Task: estimate the PBEsol+D3(BJ)-ATM result for RuRh3 in Pm-3m, No. 221.
Answer: formation energy 0.0 eV per atom

Task: estimate the optB88-vdW result for a NiCu(11-20) slab in P-6m2, No. 187 (7.4 Å slab).
Answer: density of states within about 0.2 eV of the Fermi level 0.915 states/eV per atom

Q: What does PBEsol give for Cd2Zn3S4Se in R3m, No. 160?
A: The mean electron effective mass is 0.13 electron masses.

Task: estimate the PBE result for the (110) surface of zinc-blende FeN in F-43m (10.5 Å film) (remark: doubtful).
Answer: surface energy 1.5 J/m²

Q: What does PBEsol give for Zn substituting for Al in NiAl in R-3m (1 in 16) (remark: doubtful)?
A: The substitution energy is 0.5 eV.

Q: What does PBEsol give for the (010) surface of ditantalum pentoxide (Ta2O5) in Cmmm, No. 65 (6.5 Å slab)?
A: The ionization potential is 5.7 eV.

Q: What does PBE give for a chalcopyrite copper thiogallate(110) slab (5.7 Å slab)?
A: The electron affinity is 4.5 eV.

Q: What does r2SCANh give for AlGaAs2 in P3m1, No. 156?
A: The calculated band gap is 1.7 eV.

Q: What does MACE-MPA-0 (machine-learned potential) give for a neutral C monovacancy in TiNbC2 in R-3m, No. 166 (28-atom simulation cell, with respect to the elemental phases)?
A: The formation energy is 0.3 eV.

Q: What does PBE+D3 give for a nanosheet of BiSbSTe2 in C2/m, No. 12 (thickness of 2 layers)?
A: The electron affinity is 3.8 eV.

Q: What does r2SCAN give for a neutral Hf monovacancy in AlB2-type hafnium diboride in P6/mmm, No. 191 (supercell of 24 atoms, under boron-rich conditions)?
A: The formation energy is 2.2 eV.

Task: estimate the r2SCAN+D3(BJ) result for SnGeO4 in Cmmm, No. 65.
Answer: calculated widest gap near the Fermi level 1.649 eV and calculated gap between filled and empty levels 1.649 eV